DFT results

Crystal, System, Method, Result
pre-reactive complex for the protonolysis reaction Al(CH₃)F₂ + HF → AlF₃ + CH₄ in the gas phase, total electron spin 0, ωB97X-D3(BJ), d(Al–C) for the bond broken by the reaction 1.93 Å; Al–C Mayer BO (bond cleaved in the reaction) 1.12; d(H–F) for the bond broken by the reaction 0.95 Å; H–F Mayer BO (bond cleaved in the reaction) 0.87; distance between the Al and F atoms that become bonded in the reaction 2.05 Å; Mayer bond order of the Al–F bond formed in the reaction 0.35
the reactant complex of the gas-phase ligand exchange AlH(CH3CH(CH3)O)(CH3) + BH3 → AlH2(CH3CH(CH3)O) + BH2CH3, singlet, ωB97X-D3(BJ), d(Al–C) for the bond broken by the reaction 1.93 Å; Al–C Mayer BO (bond cleaved in the reaction) 1.16; d(B–H) for the bond broken by the reaction 1.28 Å; B–H Mayer BO (bond cleaved in the reaction) 0.55; distance between the Al and H atoms that become bonded in the reaction 1.77 Å; Mayer bond order of the Al–H bond formed in the reaction 0.40
the transition state of the gas-phase protolysis AlH(CH3)2 + HBr → AlH(CH3)Br + CH4, singlet path, ωB97X-D3(BJ), r(Al–C) for the bond being broken 2.03 Å; Mayer bond order for the Al-C bond being cleaved 0.85; r(H–Br) for the bond being broken 1.54 Å; Mayer bond order for the H-Br bond being cleaved 0.68; length of the forming Al–Br bond 2.66 Å; Al–Br Mayer bond order (forming bond) 0.39
the transition state of the gas-phase protolysis Al(CH3CH(CH3)O)(CH3)2 + CH3C(O)OH → Al(CH3CH(CH3)O)(CH3C(O)O)(CH3) + CH4, singlet path, ωB97X-D3(BJ), r(Al–C) for the bond being broken 2.09 Å; Mayer bond order for the Al-C bond being cleaved 0.70; r(H–O) for the bond being broken 1.18 Å; Mayer bond order for the H-O bond being cleaved 0.52; length of the forming Al–O bond 1.88 Å; Al–O Mayer bond order (forming bond) 0.67
reactant complex of the gas-phase ligand exchange Hf(N(CH3)2)3Cp + AlH3 → HfH(N(CH3)2)3 + AlH2Cp, total electron spin 0, ωB97X-D3(BJ), distance between the Al and C atoms that become bonded in the reaction 3.43 Å; Mayer bond order of the Al–C bond formed in the reaction 0.00
transition state of the gas-phase ligand exchange Rh(EtCp)(chd) + AlCl3 → Rh(chd)Cl + Al(EtCp)Cl2, "singlet path, step 1 of 2; chd: 1,3-cyclohexadiene", ωB97X-D3(BJ), distance between the Al and C atoms that become bonded in the reaction 2.04 Å; Mayer bond order of the Al–C bond formed in the reaction 0.76
gas-phase ligand-exchange reaction AlH₂(C₂H₅) + BH₃ → AlH₃ + BH₂CH₂CH₃, -, ωB97X-D3(BJ), reacting Al-C bond length in reactant 1 1.95 Å; Mayer bond order (MBO) of the reactive Al–C bond in the first reactant 1.03; Hirshfeld charge q_Al in reactant 1 0.51 e; B–H interatomic distance for the bond undergoing reaction in the second reactant 1.20 Å; B–H Mayer bond order in the second reactant (reacting bond) 0.98; charge on the boron centre in the second reactant by Hirshfeld partitioning 0.18 e
transition state of the gas-phase ligand exchange Ru(MeCp)2 + Al(CH3)3 → Ru(MeCp)(CH3) + Al(MeCp)(CH3)2, "singlet pathway, elementary step 1 of 2", ωB97X-D3(BJ), distance between the Al and C atoms that become bonded in the reaction 2.31 Å; Mayer bond order of the Al–C bond formed in the reaction 0.46
TS of the protolysis Al(CH₃)₂Cl(g) + PH₃(g) → Al(CH₃)(PH₂)Cl(g) + CH₄(g), S = 0 pathway, ωB97X-D3(BJ), r(Al–C) for the bond being broken 2.08 Å; Mayer bond order for the Al-C bond being cleaved 0.70; r(H–P) for the bond being broken 1.78 Å; Mayer bond order for the H-P bond being cleaved 0.44; length of the forming Al–P bond 2.47 Å; Al–P Mayer bond order (forming bond) 0.58